Simulation summary

Formula	Space group	Theory	Result
rutile-type IrO2	-	PET-OMAD-S (machine-learned potential)	Hill-averaged shear modulus GH 100.5 GPa; Young's modulus E in the Hill approximation 270.1 GPa; stiffness matrix element C11 322.5 GPa; stiffness matrix element C12 275.3 GPa; stiffness matrix element C13 202.6 GPa; stiffness matrix element C33 624.2 GPa
LuN (lutetium nitride)	Fm-3m, No. 225	PET-OMAD-S (machine-learned potential)	Hill-averaged shear modulus GH 142.2 GPa; Young's modulus E in the Hill approximation 326.1 GPa; stiffness matrix element C11 336.2 GPa; stiffness matrix element C12 62.74 GPa; stiffness matrix element C44 145.9 GPa; Poisson's ratio (Voigt–Reuss–Hill average) 0.147